Simulation summary

Q: What does rVV10 give for Ni substituting for Si in 1T-SiTe2 (P-3m1) (1 in 9) (remark: doubtful)?
A: The D(E) averaged from about 0.4 eV below to about 0.4 eV above E_F is 0.482 states/eV per atom.

Q: What does HLE17 give for a substitutional zirconium impurity at the hafnium site (Zr(Hf)) in Be17Hf2 (R-3m) (1 in 4)?
A: The D(E) averaged from about 0.4 eV below to about 0.4 eV above E_F is 0.164 states/eV per atom.

Task: estimate the HSE result for a neutral titanium-on-scandium antisite (Ti(Sc)) in ScTiPd2 (P4/mmm) (32-atom cell).
Answer: D(E) averaged from about 0.4 eV below to about 0.4 eV above E_F 0.728 states/eV per atom

Q: What does r²SCAN+SOC give for a neutral Al-on-Rh antisite (14-fold site) in YRh4Ga2Al (R-3m) (32-atom cell)?
A: The D(E) averaged from about 0.4 eV below to about 0.4 eV above E_F is 0.392 states/eV per atom.

Q: What does HSE give for a substitutional lanthanum impurity at the calcium site (La(Ca)) (next to 4 Ca and 12 Pd) in ordered Ba0.25Ca0.75Pd2 (P3m1) (1 in 9)?
A: The D(E) averaged from about 0.4 eV below to about 0.4 eV above E_F is 0.254 states/eV per atom.

Task: estimate the r²SCAN result for a substitutional antimony impurity at the niobium site (Sb(Nb)) (site 3 of 3) in Ti2Nb4N3 (Cm) (1 in 12).
Answer: D(E) averaged from about 0.4 eV below to about 0.4 eV above E_F 0.432 states/eV per atom

Task: estimate the HSE result for a substitutional boron impurity at the nitrogen site (B(N)) in δ-WN (P-6m2) (3.7% B).
Answer: D(E) averaged from about 0.4 eV below to about 0.4 eV above E_F 0.391 states/eV per atom

Q: What does GGA-PBEsol give for a substitutional gallium impurity at the iron site (Ga(Fe)) in L10 FePt (P4/mmm) (1 in 16)?
A: The D(E) averaged from about 0.4 eV below to about 0.4 eV above E_F is 0.748 states/eV per atom, the spin polarization near E_F is -35.51 % and the largest single-site spin moment (m_max) is 2.960 Bohr magnetons.

Q: What does GGA-PBEsol give for a substitutional gallium impurity at the indium site (Ga(In)) (site 2 of 2) in Ni15In4Sn (P4/mmm) (12.5% Ga)?
A: The D(E) averaged from about 0.4 eV below to about 0.4 eV above E_F is 1.094 states/eV per atom, the spin polarization near E_F is -22.85 %, the net spin magnetic moment per cell is 5.589 Bohr magnetons and the largest single-site spin moment (m_max) is 0.305 Bohr magnetons.

Task: estimate the HSE result for a neutral vacancy on the magnesium sublattice (V(Mg)) (next to 4 Mg and 4 Pt) in Mg5Pt2 (P-1) (28-atom cell).
Answer: D(E) averaged from about 0.4 eV below to about 0.4 eV above E_F 0.311 states/eV per atom

Q: What does HISS give for Zr4SnSe5Te5 (P3m1)?
A: The D(E) averaged from about 0.4 eV below to about 0.4 eV above E_F is 0.091 states/eV per atom.

Q: What does DFT-LDA give for ordered Hf0.5Zr1.5Al (P-3m1)?
A: The D(E) averaged from about 0.4 eV below to about 0.4 eV above E_F is 0.926 states/eV per atom and the formation energy referenced to the P63/mmc phases of Zr2Al and Hf2Al is -1.696 meV/atom.

Q: What does r²SCAN give for ScCu4P2 (P4_2/mnm)?
A: The D(E) averaged from about 0.4 eV below to about 0.4 eV above E_F is 0.246 states/eV per atom.

Task: estimate the GGA-PBEsol result for a neutral zinc-on-titanium antisite (Zn(Ti)) in HfTiZnGa (I-4m2) (32-atom cell).
Answer: D(E) averaged from about 0.4 eV below to about 0.4 eV above E_F 0.713 states/eV per atom

Q: What does HISS give for CaPt7Sb2P2 (I4/mmm)?
A: The D(E) averaged from about 0.4 eV below to about 0.4 eV above E_F is 0.290 states/eV per atom.

Q: What does HSE give for a neutral platinum-on-silver antisite (Pt(Ag)) (next to 3 Ag and 9 Pt) in Pt2Ag (P3) (36-atom cell)?
A: The D(E) averaged from about 0.4 eV below to about 0.4 eV above E_F is 0.607 states/eV per atom.